DFT results

We ran r²SCAN+D3(BJ) on the P_Si defect (site 3 of 6) in Sn₃GeSi₆ (space group Cm, #8) (substituted fraction x = 1/18) (remark: doubtful) and found that its net spin moment of the cell is 0.375 μB and its largest spin moment on one atom is 0.032 μB.
We ran r2SCAN meta-GGA on a (100)-oriented palladium(IV) fluoride surface (space group Fdd2, #43) (11.5 Å thin film) (remark: doubtful: it includes the strain energy of another functional's geometry) and found that its surface energy is 1.1 J/m².
When a (101̄1)-oriented In₆Al₇ surface (space group R3̄m, #166) (9.5 Å thin film) is calculated with HISS, the work function is 4.1 eV.
We ran SevenNet-0 (machine-learned potential) on Li substituting for Sn in hexagonal Mn3Sn (space group P63/mmc) (1 in 6) and found that its substitution energy is 0.9 eV.
When the As_Si defect in BaAu₃Si (space group P2₁/m, #11) (substituted fraction x = 1/6) is calculated with N12 (remark: doubtful: it includes the strain energy of another functional's geometry), the substitution energy is 0.3 eV.
We ran r2SCAN meta-GGA on the Sc_Ir⁰ defect in Sc₅Ir₃ (space group P6₃/mcm, #193) (Sc-rich limit, 32-atom supercell) and found that its formation energy is 1.1 eV.
We ran r2SCAN meta-GGA on Ta₈RuAlC₆ (space group P6̄m2, #187) and found that its density of states within about 0.4 eV of the Fermi level is 0.347 states/eV per atom.
When a (100)-oriented Hf₂TiCrN₄ surface (space group I4̄m2, #119) (6.6 Å thin film) is calculated with r2SCAN meta-GGA, the density of states within about 0.2 eV of the Fermi level is 0.225 states/eV per atom and the largest spin moment on one atom is 3.142 μB.
When a slab cut parallel to the (110) plane of Mg₈La (~14 Å thick ({100} of the parent cubic lattice), outermost Mg replaced by Cd) is calculated with DFT (PBEsol), the work function is 3.8 eV.
We ran HSE03 on NiSn₄Sb₅ (space group Fmmm, #69) and found that its calculated band gap is 0.0 eV.
We ran r2SCAN meta-GGA on the Mg_Zn defect in tetragonal ZnV₂O₄ (substituted fraction x = 1/4) (remark: not the ground state) and found that its lattice constant a is 5.929 Å, its lattice constant c is 8.378 Å, its mean distance from the doped site to its 4 nearest neighbours is 1.954 Å and its change in volume per atom is 0.243 %.
When La₂FeCoCGe₂ (space group Cm, #8) is calculated with DFT (PBEsol), the bulk modulus is 99 GPa.
When the Ga_Co defect in hcp cobalt metal (substituted fraction x = 1/36) is calculated with r2SCAN meta-GGA (remark: doubtful), the net spin moment of the cell is 60.56 μB.
When Ba₂TaNbO₆ (space group Fm3̄m, #225) is calculated with SevenNet-l3i5 (machine-learned potential), the shear modulus (Hill average) is 75.99 GPa, the Young's modulus (Hill average) is 198.1 GPa, the elastic constant C11 is 309.2 GPa, the elastic constant C12 is 97.57 GPa, the elastic constant C44 is 60.73 GPa and the Poisson's ratio (Hill average) is 0.304.
When the v_Mg⁰ defect in SrMg₄Pd₂ (space group P4₂/mnm, #136) (28-atom simulation cell, with respect to the elemental phases) is calculated with PET-MAD-S 1.6 (machine-learned potential), the formation energy is 1.4 eV.
When HfAu₅Zn₄ (space group P4/mmm, #123) is calculated with DFT (PBEsol), the density of states within about 0.4 eV of the Fermi level is 0.379 states/eV per atom.